B3LYP-D4/C-PCM with 12 explicit outer waters run on Pd(C5H7O2)(H2O)2⁺ (aq), square planar, singlet, ligand bound by 2 carbonyl O; ligand, in any protonation state: acetylacetonate finished: mean bond length from Pd to the ligand's carbonyl O = 1.986 Å, mean bond length from Pd to water = 2.060 Å, number of hydrogen bonds donated to the outer waters = 4, number of hydrogen bonds accepted from the outer waters = 3